Computed values

ordered CuIn0.5Al0.5S2 (I-4) / ensemble Monte Carlo (on r2SCAN's valleys corrected by HSE06) / average electron velocity over the first 50 nm at 100 kV/cm and 600 K: 1.48 10⁷ cm/s / electron vd at 100 kV/cm, 600 K: 1.01 10⁷ cm/s